Simulation summary

Task: estimate the WC result for Sn₃CuPd₂ in R-3c (remark: doubtful: it includes the strain energy of another functional's geometry).
Answer: formation energy -0.39 eV/atom

Q: What does RPA@r2SCAN give for HfTa₂Se₄ in C2/m (remark: doubtful: it includes the strain energy of another functional's geometry)?
A: The formation energy is -1.00 eV/atom.

Q: What does PBEsol give for BaCaMn₈As₄ in P2/m (remark: doubtful)?
A: The formation energy is -0.38 eV/atom.

Task: estimate the r2SCAN result for K₆Na₆BiP₃ in Cm.
Answer: formation energy -0.42 eV/atom

Task: estimate the SevenNet-l3i5 (machine-learned potential) result for Gd2CuPtAl8Ge4 in C2/m.
Answer: formation energy -0.54 eV/atom

Task: estimate the LDA result for Pb₃SnHgSe₅ in R3m.
Answer: formation energy -0.51 eV/atom

Task: estimate the r2SCAN result for Ca₂Ti₂SnO₈ in C2/m.
Answer: formation energy -3.05 eV/atom

Q: What does SevenNet-0+D3(BJ) (machine-learned potential) give for Lu2InGaC2O2 in P3m1?
A: The formation energy is -1.33 eV/atom.

Q: What does MACE-MPA-0 (machine-learned potential) give for Hf₂Zr₄CoSn₂ in Amm2?
A: The formation energy is -0.40 eV/atom.

Q: What does WC give for Cs₂SnCl₄I₂ in I4/mmm (remark: doubtful: it includes the strain energy of another functional's geometry)?
A: The formation energy is -1.53 eV/atom.

Q: What does r2SCAN give for CoPt₇ in Fm-3m?
A: The formation energy is -0.08 eV/atom.

Task: estimate the r2SCAN result for MnCoIn in I4mm.
Answer: formation energy -0.11 eV/atom